Task: estimate the HSE06 result for LiGeSbTe3 (space group R3m).
Answer: theoretical band gap 1.2 eV

Task: estimate the HSE06 result for InCrF4 (space group P4/mmm).
Answer: theoretical band gap 4.0 eV